Simulation summary

At the rev-vdW-DF2//r²SCAN+rVV10 level, Mo(CO)6 adsorbed on a full inhibitor layer of methanesulfonic acid (bound by MeSO3H → CH3SO3* + ½ H2; 5.6 per nm²), less one molecule per cell, on bare TiN(100) slab (1.78 nm² cell) (remark: not checked against measurements) shows a molecular adsorption energy (negative if bound) of -0.67 eV.
At the optB88-vdW//r²SCAN+rVV10 level, MoOCl4 adsorbed on α-cristobalite SiO2(101) with 4.9 Cl per nm² (1.63 nm² cell) (remark: not checked against measurements) shows a molecular adsorption energy (negative if bound) of -0.60 eV.